r2SCAN+rVV10 gives the reaction C3H8ClSi* + H2 → SiMe3Cl + H* at a full inhibitor layer of chlorotrimethylsilane (bound by SiMe3Cl → SiC3H8Cl* + ½ H2; 1.9 per nm²) on bare Ru(0001) (1.57 nm² cell) (remark: this method missed its lab check on layers' densities and losses; a barrierless path may exist; a higher saddle may lie on the way; some of the layer's molecules broke further as it was packed; the reference surface relaxed to a lower form; the surface rearranged as it relaxed) a transition-state energy (relative to the separated reactants) of 0.37 eV. HSE06-D3(BJ)//r2SCAN+rVV10 predicts that the reaction Ru(EtCp)* + H2 → RuH(EtCp)* + H* (with that H on an atom that held the fragment) on amorphous Al2O3 surface with 7.2 OH groups per nm² after bis(ethylcyclopentadienyl)ruthenium reacts with O-H* to form O-Ru(EtCp)* and release ethylcyclopentadiene (surface cell area 1.11 nm²) (remark: not checked against measurements; one patch of a glass that a learned potential made; the slab has a lower form) has a transition-state energy (relative to the separated reactants) of 0.69 eV and a reaction energy (from the separated reactants to the adsorbed products) of -0.01 eV. ωB97M-V//r2SCAN+rVV10 predicts that the reaction [C4H11O2Si]* + Mo(CO)6 → [C4H11O2Si]Mo(CO)5* + CO at a full inhibitor layer of butyltrihydroxysilane (bound by Si(nBu)(OH)3 + H* → SiC4H11O2* + H2O; 2.8 per nm²) on OH-terminated amorphous SiO2 (4.1 OH nm⁻²) (surface cell area 1.45 nm²) (remark: not checked against measurements; an unconfirmed saddle; one patch of a glass that a learned potential made; the slab has a lower form) has a transition-state energy (relative to the separated reactants) of 0.65 eV and an activation barrier (from the adsorbed state) of 1.37 eV. r2SCAN+rVV10 predicts that the reaction [C4H10O3P]* + Mo(PhEt)2 → [C4H10O3P]Mo(PhEt)* + PhEt (Mo(PhEt)2 = bis(ethylbenzene)molybdenum) at a full inhibitor layer of butylphosphonic acid (bound by BuPO3H2 → PC4H10O3* + ½ H2; 5.4 per nm²), less one molecule per cell, on bare W(110) surface (surface cell area 1.48 nm²) (remark: not checked against measurements; from a constrained structure, not a true saddle; the reference layer relaxed to a lower form) has a transition-state energy (relative to the separated reactants) of 2.76 eV and an activation barrier (from the adsorbed state) of 3.38 eV. optB88-vdW//r2SCAN+rVV10 gives the reaction [C2H3O2]* + WF6 → F* + [C2H3O2]WF5 at a full inhibitor layer of acetic acid (bound by AcOH + NH2* → C2H3O2* + NH3; 4.3 per nm²), less one molecule per cell, on a-Si3N4 with an areal density of 4.3 per nm² for NH2 and 4.3 per nm² for NH (surface cell area 1.16 nm²) (remark: not checked against measurements; a higher saddle may lie on the way; an unconfirmed saddle; its edge-sharing tetrahedra may be unusually reactive; one patch of a glass that a learned potential made; the slab has a lower form) a transition-state energy (relative to the separated reactants) of 0.84 eV and an activation barrier (from the adsorbed state) of 1.57 eV.